formula & symmetry & case & method & remark & formation energy [eV] \\
\hline
Fe2AlSi & Pm-3m & neutral iron-on-aluminum antisite defect (8-fold site), 32-atom cell, from the pure elements & MACE-MPA-0 (machine-learned potential) & - & 0.85 \\
W3MoC4 & P-6m2 & neutral Mo vacancy, 32-atom cell, from the pure elements & optPBE-vdW & - & 5.78 \\
ZnO & Pm-3n & neutral O interstitial, 24-atom cell, Zn-rich & DFT (r2SCAN) & - & 4.41 \\
Hg2AsCl2 & C2/m & neutral mercury-on-chlorine antisite defect (site 2 of 3), 40-atom cell, from the pure elements & PET-OMAD-S (machine-learned potential) & - & 1.41 \\
TiAu2Sn & P4/mmm & neutral titanium-on-tin antisite defect, 32-atom cell, from the pure elements & DFT (r2SCAN) & - & -0.35 \\
In2GaAsSb2 & P-4m2 & neutral Ga-on-In antisite (site 1 of 2), 24-atom cell, from the pure elements & DFT (r2SCAN) & - & 0.06 \\
IrNiSe4 & C2/m & neutral missing iridium atom, 36-atom cell, from the pure elements & r2SCAN+rVV10 & doubtful: the cell, or its vacuum, may be too small for this result & 1.95 \\
BiSeBr & - & neutral Br vacancy in a sheet, 36-atom cell, from the pure elements & MACE-MPA-0 (machine-learned potential) & - & 1.85 \\
Ca2Pd4InSb3 & P-4m2 & neutral Sb vacancy (4-fold site), 30-atom cell, from the pure elements & hybrid DFT (HSE06) & doubtful: it includes the strain energy of another functional's geometry & 1.93 \\
Sc6Sb3AsSe2 & C2/m & neutral Sb-on-Se antisite, 36-atom cell, from the pure elements & r2SCAN+SOC & doubtful: it includes the strain energy of another functional's geometry & 1.50 \\
Pd4Cu3Ga & I4/mmm & neutral palladium-on-gallium antisite defect, 32-atom cell, from the pure elements & DFT-PBEsol & - & 2.13 \\
Na2SnBr4 & Cmmm & neutral Br vacancy (4-fold site), 28-atom cell, from the pure elements & SevenNet-l3i5 (machine-learned potential) & - & 1.92 \\
Ga8PAs4Sb3 & Cm & neutral missing antimony atom (site 3 of 3), 32-atom cell, from the pure elements & hybrid DFT (HSE06) & doubtful: it includes the strain energy of another functional's geometry & 2.84 \\
CsRbAuP & P21/m & neutral hydrogen in an interstitial position, 32-atom cell, from the pure elements & DFT (r2SCAN) & - & 0.84 \\
Pd4PtNiGe3 & P1 & neutral platinum-on-germanium antisite defect (site 3 of 3), 27-atom cell, from the pure elements & hybrid DFT (HSE06) & doubtful: it includes the strain energy of another functional's geometry & 3.45 \\
In3Al3P2Sb4 & P1 & neutral missing phosphorus atom (next to 2 Al and 2 In), 24-atom cell, from the pure elements & DFT (LDA) & doubtful: it includes the strain energy of another functional's geometry & 2.42 \\
NaTl3Br4 & Cmmm & neutral missing thallium atom (site 1 of 2), 32-atom cell, from the pure elements & PET-MAD-S 1.6 (machine-learned potential) & - & 1.33 \\
Hf3ZrN2 & C2/m & neutral missing nitrogen atom (next to 5 Hf and 1 Zr), 36-atom cell, from the pure elements & hybrid DFT (HSE06) & doubtful: it includes the strain energy of another functional's geometry & 3.83 \\
Ba2Au5Ge3 & P-4m2 & neutral missing gold atom (site 2 of 4), 30-atom cell, from the pure elements & hybrid DFT (HSE06) & doubtful: it includes the strain energy of another functional's geometry & 0.55 \\
Ba2ScP2 & C2/c & neutral missing phosphorus atom, 30-atom cell, from the pure elements & DFT-PBEsol & - & 3.81 \\
Pt2S2SeTe & P2/m & neutral missing selenium atom, 24-atom cell, from the pure elements & hybrid DFT (HSE06) & doubtful: it includes the strain energy of another functional's geometry & 1.94 \\
Mn5Fe3 & Cmmm & neutral nitrogen in an interstitial position, 32-atom cell, Mn-rich & DFT (r2SCAN) & doubtful: the cell may not be fully relaxed & -0.97 \\
Ba2SrZn2Ga2 & R-3m & neutral Ba-on-Sr antisite, 28-atom cell, from the pure elements & hybrid DFT (HSE06) & doubtful: it includes the strain energy of another functional's geometry & 0.22 \\
HfZrAsP & P-6m2 & neutral hafnium-on-zirconium antisite defect, 32-atom cell, from the pure elements & SevenNet-l3i5 (machine-learned potential) & - & 0.21 \\
MgTi3Co4 & R-3m & neutral Ti vacancy (8-fold site), 32-atom cell, from the pure elements & PET-OMat-S (machine-learned potential) & - & 2.78 \\
2H-WTe2 & - & neutral tungsten-on-tellurium antisite defect, 24-atom cell, Te-rich & rev-vdW-DF2 & - & 4.63 \\
Mg4IrCu3 & P4/mmm & neutral missing magnesium atom, 32-atom cell, from the pure elements & DFT-PBEsol & - & 1.78 \\
CrCo2Zn2 & I4/mmm & neutral hydrogen in an interstitial position, 25-atom cell, from the pure elements & DFT (r2SCAN) & - & 0.21 \\
In3GaPSb3 & P1 & neutral gallium-on-antimony antisite defect (next to 4 In), 32-atom cell, from the pure elements & DFT (LDA) & doubtful: it includes the strain energy of another functional's geometry & 1.43 \\
MgY3Ir2RhZn2 & Amm2 & neutral Zn-on-Rh antisite, 36-atom cell, from the pure elements & hybrid DFT (HSE06) & doubtful: it includes the strain energy of another functional's geometry & 1.71 \\
Pd2Au3AgIn3 & P-62m & neutral indium-on-gold antisite defect, 27-atom cell, from the pure elements & vdW-DF-C09 & doubtful: it includes the strain energy of another functional's geometry & -0.08 \\
Co2Ag2Cu & R3m & neutral Co-on-Ag antisite (next to 6 Ag, 3 Co and 3 Cu), 35-atom cell, from the pure elements & PET-OMat-S (machine-learned potential) & - & 0.03 \\